crystal & symmetry & functional & static dielectric constant κ \\
\hline
La$_{3}$CuGeSe$_{7}$ & P6$_{3}$, #173 & r²SCAN and r²SCAN+rVV10 & 15.5 \\
Zn$_{3}$InAlO$_{6}$ & R3m, #160 & r2SCAN meta-GGA & 9.5 \\